| formula | symmetry | case | method | result |
|---|---|---|---|---|
| B1 YN | - | N-site Si (SiN), 1 of 27 replaced | r²SCAN | substitution energy 6.4 eV |
| Rb5CuSb2 | R-3m | K-for-Rb substitution (next to 8 Rb and 6 Sb), 1 in 20 | LC-ωPBE | calculated largest energy gap near the Fermi level 5.666 eV; calculated occupied-unoccupied gap 5.666 eV |